Calculated properties

When the coincidence interface of Al-terminated θ-CuAl2(001) with Ti(0001) (commensurate 3:15 supercell, rotated 15°, with Ti strained 0.1%/-3.6%) is calculated with RPBE (remark: not checked against measurements; an idealized interface; the partner is strained, as a thick film wouldn't be; the partner has distorted; the interface was relaxed in a higher electronic state; its electronic or magnetic state is unsure), the Wcl inside CuAl2 (interfacial CuAl2 layer stays attached) is 1.75 J m⁻².